First-principles data

Compound & Space group & Theory & Volume [Å³/atom] \\
\hline
Ga2Si2O7 & P21/c & r2SCAN+rVV10 & 11 \\
SrLu2S4 & Pnma & r2SCAN+rVV10 & 23 \\
AgAs2In3S2 & P-4m2 & r2SCAN+rVV10 & 26 \\
Hf2ZrZnN & Cmcm & r²SCAN & 17 \\
Cr2Te4Ti & C2/m & r²SCAN & 25 \\
CaGa2O7Sb2 & R32 & r²SCAN & 16 \\
Hf4MnN2 & Cmcm & r²SCAN & 15 \\
HfRbSe3Tl & P21/m & r2SCAN+rVV10 & 29 \\